When AlIn2P2Sb (I-4m2) (+0.75% biaxial strain in the (001) plane) is calculated with r2SCAN, the ΔE vs. the undeformed cell is 0.842 meV atom⁻¹ and the average in-plane normal stress (+ tensile, − compressive) is 0.682 GPa.